Calculated properties

When the recoil ejection of Zn from the surface of rearranged form of amorphous InGaZnO4 with OH, then modified (OH replaced by Br: 3.4 per nm²) (kick along the outward normal to the Zn atom, which has 3 Zn-O and 1 Zn-Br bonds to the surface and lies 1.80 Å below the highest atom, 1.16 nm² cell at 0 K, one trajectory after a recoil of 13.34 eV) is calculated with r2SCAN molecular dynamics (remark: a learned potential made the glass), the magnetic moment within the Zn's atomic spheres (at 8.54 fs) is 0.00 μB, the magnetic moment within the Zn's atomic spheres (at 17.52 fs) is 0.00 μB, the magnetic moment within the Zn's atomic spheres (at 26.52 fs) is 0.00 μB, the magnetic moment within the Zn's atomic spheres (at 37.02 fs) is 0.00 μB, the magnetic moment within the Zn's atomic spheres (at 47.52 fs) is 0.00 μB and the magnetic moment within the Zn's atomic spheres (at 59.52 fs) is 0.00 μB.